Computed values

We ran r2SCAN+rVV10 on antipolar orthorhombic (Pbca) HfO₂ co-doped with 6.25 cat.% Mg and 12.5 cat.% Nb (fully relaxed, single Hf₂₆Nb₄Mg₂O₆₄ SQS) and found that its mean Bader charge of Nb is 2.87 e, its mean Bader charge of Hf is 2.73 e, its mean Bader charge of Mg is 1.78 e and its mean Bader charge of O is -1.34 e.